Computed values

* Pb<sub>6</sub>AmF<sub>15</sub> in R3m: r²SCAN V/N 16.3 Å³/atom
* Ba<sub>6</sub>Ti<sub>2</sub>Nb<sub>10</sub>Si<sub>8</sub>O<sub>51</sub> in P1: r²SCAN V/N 14.3 Å³/atom
* C18H20N8O2Pt in P-1: r2SCAN+rVV10 V/N 9.5 Å³/atom
* KMgAuTe<sub>2</sub> in Cmme: r2SCAN+rVV10 V/N 32.1 Å³/atom